Task: estimate the BLYP result for a (010)-oriented slab of MoTa (~14 Å slab cut parallel to {110} of the cubic parent structure, with Nb occupying the outermost Ta sites).
Answer: density of states N(E) averaged over approximately EF ± 0.2 eV 0.776 states/eV per atom